DFT results

compound & case & theory & remark & result \\
\hline
CCHCH2CHCCHCO* dissociation to CCHCH2CHCCHC* + O* at the (111) surface of platinum & - & rev-vdW-DF2 & this method missed its lab check & activation barrier from the adsorbed reactant 2.71 eV \\
SiO2(101) (α-cristobalite, single SiOH: 4.9 nm⁻²) & O atom (in C5H5MgO3; bonded to 2 O) of the adsorbed product of the step O-Mg(C5H5)* + O3 → O-Mg(C5H5O3)* (earlier: MgCp2 binds at O-H and loses Cp as CpH), 0.61 nm⁻² coverage & PBEsol ΔSCF on r2SCAN+rVV10 geometries & not checked against measurements; the product may have lower forms; less sure, as electrons probably drifted into a level that the hole pulls down & core-level O 1s binding-energy shift (relative to O bonded to 2 O in gaseous O3) -7.86 eV \\